crystal; space group; case; method; remark; result; measured
MgHgSn2As4; I-4; Li on Mg's site; r2SCAN+rVV10 with HSE06 band edges; -; "transition level above valence band (0/-1) 0.01 eV; transition level below conduction band (0/-1) 0.44 eV"; -
o-hafnium oxide; Pca21, no. 29; La–Ta complex (LaHf–TaHf); PBE0; -; "transition level above valence band (+1/0) 0.97 eV; transition level above valence band (0/-1) 5.19 eV; transition level above valence band (-1/-3) 5.66 eV"; -
zincblende zinc selenide; -; substitutional Fe on the Zn site (FeZn); DD-RSH-CAM; -; "transition level above valence band (+1/0) 0.61 eV; transition level below conduction band (+1/0) 2.44 eV"; ZnSe (F-43m): defect level above the valence band = 1.1 eV (for Fe, donor (0/+), substitutional on cation site), defect level above the valence band = 1.25 eV (for Fe, donor (0/+), substitutional on cation site)
tin(II) oxide carbodiimide (Sn2O(CN2)); Pccn, no. 56; substitutional Mn on the Sn site (MnSn); DD-RSH-CAM; -; "transition level above valence band (0/-1) 2.15 eV; transition level below conduction band (0/-1) 0.33 eV"; -
Li3NaSiO4; I41/a, no. 88; Na-site vacancy (VNa); r2SCAN with HSE06 band edges; further charges may be stable; "transition level above valence band (0/-1) 1.73 eV; transition level below conduction band (0/-1) 4.74 eV"; -
α-quartz SiO2; P3221; Al on Si's site next to B on Si's site; HSE06 hybrid DFT; "the host may rearrange around Al_Si–B_Si(+1); the host may rearrange around Al_Si–B_Si(0)"; "transition level above valence band (+1/0) 0.18 eV; transition level below conduction band (+1/0) 7.60 eV"; -
Al2Sr2O5; Ima2, no. 46; O interstitial (O_i); DD-RSH-CAM; further charges may be stable; "transition level above valence band (-1/-2) 2.35 eV; transition level below conduction band (-1/-2) 3.96 eV"; -
Mg3WN4; Pmn21; Nb on W's site; HSE06 hybrid DFT; -; "transition level above valence band (+3/+2) 0.17 eV; transition level below conduction band (+3/+2) 4.66 eV; transition level above valence band (+2/0) 0.53 eV; transition level below conduction band (+2/0) 4.30 eV; transition level above valence band (0/-1) 0.67 eV; transition level below conduction band (0/-1) 4.15 eV"; -
GaZnLa3Se7; P63, no. 173; La-site vacancy (VLa); r2SCAN+rVV10 with HSE06 band edges; -; "transition level above valence band (+1/-2) 0.57 eV; transition level below conduction band (+1/-2) 1.88 eV; transition level above valence band (-2/-3) 0.90 eV; transition level below conduction band (-2/-3) 1.55 eV"; -
monoclinic ZrO2; P21/c; interstitial Al; r2SCAN with HSE06 band edges; further charges may be stable; "transition level above valence band (+3/+2) 4.19 eV; transition level below conduction band (+3/+2) 1.02 eV"; -
rutile (titanium dioxide); -; Ga–Ga complex (GaTi–GaTi); HSE06 hybrid DFT; "sensitive to the host's soft mode; Ga_Ti–Ga_Ti can rearrange into a lower defect"; "transition level above valence band (0/-2) 0.37 eV; transition level below conduction band (0/-2) 3.01 eV"; -
InBi3O6; R-3, no. 148; Bi interstitial (Bi_i); HSE06 hybrid DFT; -; "transition level above valence band (+5/+3) 0.94 eV; transition level below conduction band (+5/+3) 2.44 eV; transition level above valence band (+3/+1) 1.98 eV; transition level below conduction band (+3/+1) 1.40 eV"; -